FeLaMnSi2 (I-4m2, tetragonal), (100) facet, 5.9 Å film | HSE | magnetization M: 1.30 μB per atom
MnMoNbTa (F-43m, cubic), (110) facet, 8.8 Å film | HSE | near-Fermi-level density of states (DOS, window half-width ≈ 0.2 eV): 0.554 states/eV per atom
Cu3NbS3Se (R3m), neutral S vacancy, 32-atom cell, from the pure elements | HSE (remark: doubtful: it includes the strain energy of another functional's geometry) | formation enthalpy: 3.79 eV
Al2C6HfNb7 (P3m1, trigonal), substitutional Hg on the Al site (next to 6 Al and 6 Nb), 25% Hg | HSE | near-Fermi-level density of states (DOS, window half-width ≈ 0.4 eV): 0.200 states/eV per atom